Simulation summary

Formula, Space group, Method, Remark, "E_mix (ref. Ca2ZnNAs and Cd2ZnNAs, both P21/m) [meV per atom]"
CaCd3Zn2N2As2, Pm, r2SCAN, doubtful: the cell and its end members may not have kept one structure, -21.97